DFT results

r²SCAN run on YNi2Al9 [I4_1/amd] finished: first-neighbor distance r(Ni–Al) = 2.51 Å, NN Al–Al separation = 2.57 Å, first-neighbor distance r(Y–Al) = 3.24 Å
r2SCAN+rVV10 run on Nb3SeI6Br [P3m1] finished: first-neighbor distance r(Nb–Se) = 2.53 Å, first-neighbor distance r(Nb–I) = 2.74 Å, first-neighbor distance r(Nb–Br) = 2.93 Å
r2SCAN+rVV10 run on C4H8Br4STe [P-1] finished: first-neighbor distance r(C–H) = 1.09 Å, first-neighbor distance r(C–S) = 1.83 Å, first-neighbor distance r(Te–Br) = 2.56 Å, first-neighbor distance r(H–Br) = 2.80 Å
r2SCAN+U run on Ca2LaUO6 [Pc] finished: first-neighbor distance r(U–O) = 2.12 Å, first-neighbor distance r(Ca–O) = 2.28 Å, first-neighbor distance r(La–O) = 2.37 Å
r2SCAN+U run on Rb3U2NpO9 [P-3m1] finished: first-neighbor distance r(Np–O) = 2.16 Å, first-neighbor distance r(U–O) = 2.17 Å, first-neighbor distance r(Rb–O) = 3.06 Å
r2SCAN+rVV10 run on CsScV2S7 [C2] finished: first-neighbor distance r(V–S) = 2.10 Å, first-neighbor distance r(Sc–S) = 2.57 Å, first-neighbor distance r(Cs–S) = 3.46 Å
r2SCAN+rVV10 run on Rb2KGeBr5 [Cmc2_1] finished: first-neighbor distance r(Ge–Br) = 2.50 Å, first-neighbor distance r(K–Br) = 3.16 Å, first-neighbor distance r(Rb–Br) = 3.38 Å
r²SCAN run on Sr2IrCu3Ge4 [P-4m2] finished: first-neighbor distance r(Cu–Ge) = 2.48 Å, first-neighbor distance r(Ir–Ge) = 2.48 Å, first-neighbor distance r(Sr–Cu) = 3.24 Å
r²SCAN run on BaMg3Rh2 [Cmcm] finished: first-neighbor distance r(Mg–Rh) = 2.66 Å, first-neighbor distance r(Ba–Mg) = 3.26 Å
r²SCAN run on La2AgIn3 [Pmm2] finished: first-neighbor distance r(Ag–In) = 2.81 Å, NN In–In separation = 2.90 Å, first-neighbor distance r(La–In) = 3.39 Å, first-neighbor distance r(La–Ag) = 3.42 Å
r²SCAN run on BaNiGe [P213] finished: first-neighbor distance r(Ni–Ge) = 2.35 Å, first-neighbor distance r(Ba–Ni) = 2.93 Å
r²SCAN run on Pd3Zn2In [P4/mmm] finished: first-neighbor distance r(Pd–Zn) = 2.63 Å, first-neighbor distance r(Pd–In) = 2.84 Å
r²SCAN run on Tb3NS3 [Pnma] finished: first-neighbor distance r(Tb–N) = 2.18 Å, first-neighbor distance r(Tb–S) = 2.72 Å
r2SCAN+rVV10 run on SbTeSe3 [P21/m] finished: first-neighbor distance r(Sb–Se) = 2.56 Å, first-neighbor distance r(Te–Se) = 2.60 Å
r2SCAN+rVV10 run on Rb3Li3Sb2 [R-3m] finished: first-neighbor distance r(Li–Sb) = 2.68 Å, first-neighbor distance r(Rb–Sb) = 3.65 Å, NN Rb–Rb separation = 4.04 Å
r²SCAN run on Fr2AgScF6 [Fm-3m] finished: first-neighbor distance r(Sc–F) = 2.03 Å, first-neighbor distance r(Ag–F) = 2.50 Å, first-neighbor distance r(Fr–F) = 3.21 Å